When Mo3Rh4Ni [Cmm2] is calculated with PET-OMat-S (machine-learned potential), the compression modulus is 233 GPa.
We ran MACE-MPA-0 (machine-learned potential) on HfMn$_3$Li$_8$ [P3m1, trigonal] (remark: not the ground state) and found that its compression modulus is 41 GPa.
When UMo$_4$Al$_8$ [I4/mmm, tetragonal] is calculated with MACE-MPA-0 (machine-learned potential), the compression modulus is 120 GPa.
We ran r2SCAN+D3(BJ) on skippenite (Bi$_2$Se$_2$Te) and found that its compression modulus is 33 GPa.
When Sc4ZrTaCo6 [I4/mmm] is calculated with GGA-PBEsol, the compression modulus is 135 GPa.
We ran MACE-MPA-0 (machine-learned potential) on Mg3CrN4 [C2/m] and found that its compression modulus is 110 GPa.
When CsBiSSe [R3m, rhombohedral] is calculated with GGA-PBEsol, the compression modulus is 38 GPa.
When TiZr2S2Se4 [P3m1] (at 0.5 GPa) is calculated with r2SCAN+rVV10, the compression modulus is 40 GPa.